We ran r2SCAN+rVV10 on the (111) surface of Ba6SnO2 (C2/m) and found that its surface energy σ is 0.33 J/m².
We ran r2SCAN meta-GGA on CrB-type ZrAl (100) (Cmcm, no. 63) and found that its surface energy σ is 1.88 J/m².
When Zr5Al3C (21-32) (P6_3/mcm, no. 193) is calculated with r2SCAN meta-GGA, the surface energy σ is 1.94 J/m².
We ran r2SCAN meta-GGA on Tb3Co2Ge3 (010) (Cmcm, no. 63) and found that its surface energy σ is 0.97 J/m².
When ZnHPTeO6 (10-1) (P2_1, no. 4) is calculated with r2SCAN+D4, the surface energy σ is 0.39 J/m².
We ran r2SCAN+rVV10 on the (111) surface of CaBr2 (Pa-3) and found that its surface energy σ is 0.33 J/m².
We ran r2SCAN meta-GGA on NaAlSe2 (211) (I-42d, no. 122) and found that its surface energy σ is 0.52 J/m².
When Ta2Te3 (001) (C2/m, no. 12) is calculated with r2SCAN+D4, the surface energy σ is 0.14 J/m².
When BaAl2Si4S12 (110) (P4/mcc, no. 124) is calculated with r2SCAN+rVV10 (remark: may be polar), the surface energy σ is 0.38 J/m².
When Tl2Cd5Te8 (112) (I-4m2, no. 119) is calculated with r2SCAN+rVV10, the surface energy σ is 0.35 J/m².
We ran r2SCAN meta-GGA on LuRu2Si2 (001) (I4/mmm, no. 139) and found that its surface energy σ is 1.65 J/m².
When RuInGa2 (001) (P4_2/mnm, no. 136) is calculated with r2SCAN+rVV10, the surface energy σ is 1.49 J/m².
We ran r2SCAN meta-GGA on Co3RuAl4 (310) (Im-3m, no. 229) (spin polarisation off) and found that its surface energy σ is 2.98 J/m².
We ran r2SCAN meta-GGA on Mg27TeSe26 (331) (F-43m, no. 216) (remark: may be polar) and found that its surface energy σ is 0.70 J/m².
We ran r2SCAN+rVV10 on MgReCN (10-10) (P6_3mc, no. 186) and found that its surface energy σ is 3.14 J/m².
We ran r2SCAN meta-GGA on the (11-20) surface of Ni3Al2Si3 (R-3m) (no spin) and found that its surface energy σ is 1.59 J/m².
We ran r2SCAN meta-GGA on Cd12Zn4OTe15 (10-11) (R3m, no. 160) and found that its surface energy σ is 0.24 J/m².
When Ho3Ga8 (114) (Immm, no. 71) is calculated with r2SCAN meta-GGA, the surface energy σ is 0.88 J/m².
When Si5C5H2 (10-11) (P3m1, no. 156) is calculated with r2SCAN+rVV10 (remark: may be polar), the surface energy σ is 3.13 J/m².
When Si2O3Se (001) (Cm, no. 8) is calculated with r2SCAN+rVV10 (remark: may be polar), the surface energy σ is 0.86 J/m².
When WPt3 (101) (Pmmn, no. 59) is calculated with r2SCAN meta-GGA, the surface energy σ is 2.34 J/m².
When the (112) surface of Cu3OCl2 (Imm2) is calculated with r2SCAN meta-GGA, the surface energy σ is 0.24 J/m².
We ran r2SCAN meta-GGA on ZrAsP (111) (C2/m, no. 12) and found that its surface energy σ is 0.94 J/m².
When Mg3CdV2F12 (110) (Cmm2, no. 35) is calculated with r2SCAN+U, the surface energy σ is 0.82 J/m².
When cubic antiperovskite Ca3SbN (110) is calculated with r2SCAN+rVV10, the surface energy σ is 1.14 J/m².
We ran r2SCAN+rVV10 on CsReSiN4 (0001) (P-3m1, no. 164) (remark: may be polar) and found that its surface energy σ is 0.65 J/m².
When Zr2N (101) (I4_1/amd, no. 141) is calculated with r2SCAN meta-GGA, the surface energy σ is 2.30 J/m².
We ran r2SCAN meta-GGA on t-Fe3B (100) (I-4, no. 82) and found that its surface energy σ is 2.63 J/m².
We ran r2SCAN meta-GGA on CsCl-type IrAl (211) and found that its surface energy σ is 2.34 J/m².
When CrFe2 (21-30) (P-3m1, no. 164) is calculated with r2SCAN meta-GGA, the surface energy σ is 2.92 J/m².
We ran r2SCAN meta-GGA on Mg3Zn7F20 (111) (Cmmm, no. 65) and found that its surface energy σ is 0.78 J/m².
When the (11-2) surface of CsAgTe (P-1) is calculated with r2SCAN+rVV10, the surface energy σ is 0.29 J/m².